Calculated properties

(01-12) surface of α-AlF3 at its pentacoordinate site, reaction Al* + DME(g) → Al(DME)* (DME = 1,2-dimethoxyethane) at a top Al atom (originally bonded to 5 F), cell area 1.92 nm² | r²SCAN+rVV10 (remark: not checked against measurements) | reaction energy of the ligand's uptake: -2.75 eV
CH2CHCH2/Ni2Al3(10-11) (Al-terminated) | rev-vdW-DF2 (remark: this method missed its lab check) | formation energy (against CH4(g) and H2(g)): 1.60 eV
ordered Ga0.875Al0.125As in No. 216, Mn interstitial defect, chemically ordered alloy | DD-RSH-CAM (remark: a lower state may be missing; this method missed its lab check on levels) | zero phonon line (hole capture at charge +1): 1.43 eV | relaxation energy (hole capture at charge +1): 0.46 eV | emission peak if radiative (hole capture at charge +1): 0.97 eV | emission width at 300 K (hole capture at charge +1): 0.37 eV
reaction TiO(CH3CH(CH3)O)3* → TiO(CH3CH(CH3)O)2* + CH3CH(CH3)O* on N/Ti-terminated TiN(100) | rev-vdW-DF2 (remark: this method missed its lab check) | activation barrier from the adsorbed reactant: 1.43 eV
reaction Co(tmeda)Cl* → Co(tmeda)* + Cl* on Co/Si-terminated CoSi2(110), tmeda: tetramethylethylenediamine | rev-vdW-DF2 (remark: this method missed its lab check; only an estimate, as no saddle converged) | activation barrier from the adsorbed reactant: 0.12 eV
a free-standing (001) film of 8 cation layers cut from polar orthorhombic (Pca21) HfO2, polar axis c, 1×2 cell, with 1 × (O²⁻ added on the positive face and O²⁻ taken off on the negative face) per 52 Å² cell | one-shot HSE06 on r²SCAN+rVV10 orbitals and geometries (remark: not checked against measurements; the k-mesh can miss a band edge) | electron affinity (from the bulk band edge, polarization's negative face): 2.49 eV
an N vacancy near the interface of Si3N4 on Si(111), 1.2 Å into the amorphous Si3N4 from interface 1, at a site bonded to 3 Si | HSE06 (remark: one site in one model; the defect moves or rebonds away from this site) | net spin moment (charge state +1): 0.00 μB | shortest distance across the vacancy, Si-Si (charge state +1): 2.65 Å
initially bare amorphous Al2O3, after replacing 5.4 O per nm² by 2 F each, 1.11 nm² cell | RPBE//r²SCAN+rVV10 (remark: a rebuilt layer, which a real surface needn't reach; one patch of a glass that a learned potential made; the slab may be too thin) | shift of the vacuum level from the unmodified surface (against the potential deep in the slab): 1.67 eV
Mg+Hf co-substituted Al0.75Sc0.25N in the zinc blende structure (cation site fractions: Mg 2.08%, Hf 2.08%), fully relaxed Al34Sc12HfMgN48 supercell, one special quasi-random structure | r²SCAN+rVV10 | effective coordination number of Al: 4.0 | mean bond length of Al: 1.908 Å | effective coordination number of Sc: 4.0 | mean bond length of Sc: 2.067 Å | effective coordination number of Mg: 4.0 | mean bond length of Mg: 2.052 Å
the aqueous cleavage of the Ge-Si bond of Ge(OH)-Si at a corner of a ten-atom cage cut from silicon and capped with H, as on a (111) face, with Si elsewhere (a cluster model of SiGe) by HF, 3 further explicit waters, etchant at 1 mol/L, a second alternative to the lowest path found, direct path with no adduct | ωB97M-V/SMD//B3LYP-D4 (remark: this method missed its lab check; rough, as a constrained structure stands in for a saddle; ωB97M-V's barriers for Ge and SiGe are far above those from measured etch rates) | Gibbs energy barrier at 25 °C (largest rise from the reactants or any minimum reached first): 153.2 kJ/mol
the gas-phase dissociation Y(NEtMe)2(OH) → Y(NEtMe)(OH) + NEtMe | B2GP-PLYP-D3(BJ)//ωB97X-D3(BJ) (remark: not checked against measurements) | bond dissociation energy at 0 K: 3.54 eV
a-Al2O3/a-SiO2 interface with a nearby oxygen vacancy, 0.9 Å into the amorphous SiO2 from interface 1, total charge 0, reaction: Si-Si + a free H atom → Si• + H-Si, or a bridge of H | HISS (remark: one path at one site in one model; the reactants have a lower arrangement; not checked against measurements) | forward barrier: 0.11 eV | reaction energy (final less initial state): -0.22 eV
amorphous ternary oxide containing indium and gallium in a mole ratio of 2 to 1, O atom (bonded to 3 Ga; to 1 In and 3 Ga without the defect; 2.64 Å from the defect) at an O vacancy with one H 4.1 Å away (charge -1; as H on metal; the missing O was bonded to 1 In and 2 Ga; the metals nearest to the vacant site are In at 1.6 Å, In at 1.6 Å, In at 2.9 Å, In at 3.2 Å and Ga at 3.5 Å) | r2SCAN (remark: not checked against measurements; a learned potential made the glass; metals trap two of the electrons, and in HSE06 such forms are almost never as stable as charge +1; without the cell's charged background, about 0.2 eV higher per unit of positive charge; with the core hole its sign may differ) | initial-state O 1s binding-energy shift (relative to its element's mean in the defect-free film): 0.29 eV | initial-state O 1s binding-energy shift (relative to the same atom without the defect): -0.44 eV
gaseous TaCl4(NHtBu), name: (tert-butylamido)tetrachlorotantalum | G0W0@ωB97X-D3(BJ)//ωB97X-D3(BJ) (remark: not checked against measurements) | binding energy of occupied level 7 (counted from the highest, with levels of like energy grouped): 12.9 eV | binding energy of occupied level 8 (counted from the highest, with levels of like energy grouped): 12.9 eV | binding energy of occupied level 9 (counted from the highest, with levels of like energy grouped): 13.3 eV | binding energy of occupied level 10 (counted from the highest, with levels of like energy grouped): 13.5 eV | binding energy of occupied level 11 (counted from the highest, with levels of like energy grouped): 13.5 eV | binding energy of occupied level 12 (counted from the highest, with levels of like energy grouped): 13.7 eV
Si0.5Ge0.5(100)-2×1:H (one per dimer atom) + O (6.5 per nm²), recoil ejection of O from the surface, T = 0 K, cell area A = 1.22 nm², outward recoil ⊥ surface, O bound to 2 substrate Si atoms, height −1.21 Å relative to the topmost atom | PBEsol on r²SCAN geometries (remark: not checked against measurements) | frozen-atom removal energy (to take neutral O far away with every atom frozen): 9.27 eV
Al(C2H5)Cl* dissociation to Al(C2H5)* + Cl* on the RuAl(110) surface exposing both Al and Ru | harmonic transition-state theory on rev-vdW-DF2 (remark: this method missed its lab check on barriers) | log10 of the forward rate constant in s⁻¹ (200 °C): 11.6 | log10 of the forward rate constant in s⁻¹ (300 °C): 11.9 | log10 of the forward rate constant in s⁻¹ (400 °C): 12.1 | log10 of the backward rate constant in s⁻¹ (300 °C, per site at unit coverages): 11.3